[transition-state theory on RPBE with r2SCAN+rVV10's prefactor] a single Ni adatom at a close-packed step of Mo(110) (remark: the same calculation in r2SCAN+rVV10 missed its lab check on barriers; the saddle is unconfirmed): Γ_hop per path for step descent at 25 °C = 3.2 s⁻¹, Γ_hop per path for step descent at 100 °C = 730 s⁻¹, Γ_hop per path for step descent at 250 °C = 360000 s⁻¹, Γ_hop per path for step descent at 400 °C = 1.1e+07 s⁻¹
[rev-vdW-DF2] bare m-HfO₂(-111) surface, ordered monolayer of the amine C8H19N (R-NH2 → RNH2*, R = octyl), molecules packed at 2.29 per nm², 1 to a cell (remark: this kind of calculation missed its lab check; such tilts were far too large): polar angle of the tail axis measured from the substrate normal = 70 °
[rev-vdW-DF2] α-cristobalite SiO₂(101) surface with 4.9 single silanol groups per nm², band of the Si-I stretch of I bonded to Si (mixed with the skeletal bend at SiH2 bonded to I and O; one mode per cell) at the reacting site after the step O-H* + SiH2I2 → O-SiH2I* + HI, computational cell 1.6 nm² in area (remark: not checked against measurements; the product may have lower forms; less sure, as it couples to atoms that were held): integrated IR absorption intensity per cell, polarised along the surface normal = 4.0 km/mol
[ωB97X-D3(BJ)] gaseous MoOI2⁺, doublet, cation of: diiodooxomolybdenum: q_Hirshfeld(Mo) = 0.81 e, q_Hirshfeld(O) = -0.18 e, Hirshfeld charge per I atom = 0.18 e, Hirshfeld atomic spin population of molybdenum = 0.90, Hirshfeld atomic spin population of oxygen = -0.03, Hirshfeld spin population on each I atom = 0.06
[ωB97M-V//ωB97X-D3(BJ)] gas-phase ion-pair formation e⁻ + Ru(PhEt) → Ru⁻ + PhEt⁺ + e⁻, PhEt: ethylbenzene (remark: not checked against measurements; an atom's spin-orbit lowering may be too small): thermodynamic threshold energy at 0 K = 9.57 eV
[DD-RSH-CAM] indium gallium zinc oxide (space group No. 160), Be_In (remark: a charge may not be stable; the host's gap may be too wide; this method missed its lab check): double donor level (+2/+1) above Ev = 1.96 eV, double donor level (+2/+1) below Ec = 2.50 eV
[HSE06 on r2SCAN+rVV10 geometries] nitrogen-deficient layered hexagonal Al₀.₆₇Sc₀.₃₃N (no buckling allowed) with Mg at a cation fraction of 12.5% compensated by vacancies at 4.17% of the nitrogen positions, σ = 0, single SQS configuration, Al₂₆Sc₁₆Mg₆N₄₆ (remark: not checked against measurements): energy referenced to the wurtzite polymorph = 13.1 meV per formula unit
[scalar-relativistic Hartree-Fock] free pair of neutral selenium and bismuth atoms, lowest-lying state found, unrestricted orbitals (remark: unlike r2SCAN's): excess of α over β electrons at an interatomic distance of 0.5 Å = 5, excess of α over β electrons at an interatomic distance of 0.6 Å = 5, excess of α over β electrons at an interatomic distance of 0.7 Å = 1
[DFT (r2SCAN)] In₂O₃ in the amorphous state, In atom (bonded to 6 O; to 5 O without the defect; 3.00 Å from the defect) at interstitial H (charge -1; as a hydroxyl; nearest metals In at 2.7 Å, In at 2.7 Å, In at 2.8 Å, In at 3.0 Å and In at 3.1 Å) (remark: not checked against measurements; a learned potential made the glass; it may ionize in a larger cell; metals trap two of the electrons, and in HSE06 such forms are almost never as stable as charge +1; without the cell's charged background, about 0.2 eV higher per unit of positive charge; with the core hole its sign may differ): ΔEB(In 1s, initial state) with respect to the pristine-film In average = 0.04 eV, In 1s BE shift (initial state only, same atom, defective minus pristine) = -0.01 eV
[r2SCAN-D4//ωB97X-D3(BJ)] reaction MoOF₂(g) + e⁻ → MoF₂⁺(g) + O⁻(g) + e⁻ (remark: not checked against measurements): thermodynamic threshold energy at 0 K = 14.28 eV
[r2SCAN ΔSCF on r2SCAN+rVV10 geometries] Ge(100)-(2×1) with the dangling bond of every dimer atom saturated by one H, C atom (in C3H9Si; bonded to 3 H and Si; one of 3 alike) of the adsorbed product of the step Ge-H* + SiMe3(NMe2) → Ge-SiMe3* + HNMe2, coverage 0.78 × 10¹⁴ cm⁻² (remark: not checked against measurements; the product may have lower forms): C 1s core-level shift relative to C bonded to 3 H and one Si in gas-phase SiMe3(NMe2) = -0.88 eV, initial-state contribution to ΔEB(C 1s), referenced to the C site with one Si and 3 H neighbors in (CH3)3SiN(CH3)2(g) = 0.64 eV, C 1s binding energy shift due to final-state screening (reference: carbon attached to 3 H and one Si in an isolated SiMe3(NMe2) molecule) = -1.52 eV
[LAK] O vacancy in a stack of orthorhombic Hf0.5Zr0.5O2 between W(001) electrodes, mixed W/Zr site (1 W, 2 Zr), 1.9 Å from the electrode's outermost plane at interface 2, 7.5×10¹³ cm⁻² (remark: one site in one model): number of electrons the electrode gains from the defect, from Bader analysis = 0.59
[r2SCAN+rVV10] amorphous Al2O3 with 7.2 OH per nm², carrying the product of Mo(cht)(CO)3 → Mo(cht)(CO)2* + CO, reaction Mo(cht)(CO)2* + H2 → Mo(cht)(CO)(H2)* + CO, 1.11 nm² of surface per supercell (remark: one patch of a glass that a learned potential made; the slab has a lower form): partial charge of the reacting Mo atom at the transition state from Bader analysis = 1.45 e, partial charge of the reacting C atom at the transition state from Bader analysis = 1.14 e
[B3LYP-D4/C-PCM with no outer waters] aqueous-phase [CrOF₄(H₂O)], S = 0 state in a distorted octahedral environment: Cr–F bond distance = 1.756 Å, Cr–O(oxido) bond length = 1.525 Å, chromium–water bond length = 2.330 Å
[RPBE ΔSCF on r2SCAN+rVV10 geometries] clean (0001) surface of cobalt, surface Co atom (bonded to 9 Co, and to In of the adsorbate; level with the adsorbate-free surface's top heavy atom; one of 3 alike) beside reacted InMe3 (split into CH3In (on Co) and 2 × CH3 (on Co)), coverage 1.19 × 10¹⁴ cm⁻² (remark: its lab check passed, but had no case like this; its calibration, in a metal, may not carry over; other products may be lower; about the mean of a spin-split line): binding energy Eb of the cobalt 2p3/2 level with respect to the Fermi energy after calibration to one experimental line = 778.11 eV
[optB88-vdW//rev-vdW-DF2] atomic H adlayer on Si-terminated Mo₃Si(110), slab area 1.35 × 10⁻¹⁴ cm² per cell (remark: not checked against measurements; the surface itself rearranges; at best metastable in rev-vdW-DF2): mean reaction energy per adsorbate for forming the adlayer from H₂(g), at 23.6 nm⁻² = -0.04 eV